Formula & System & Method & d$_{min}$(Zn_ads-Pd_surf) [Å] \\
\hline
ZnEt2 adsorbed on bare Pd(111) & coverage 0.95 per nm², reacted: split into ZnC2H5 (on Pd) and C2H5 (on Pd), 1 Zn-C bond opened & rev-vdW-DF2 & 2.51 \\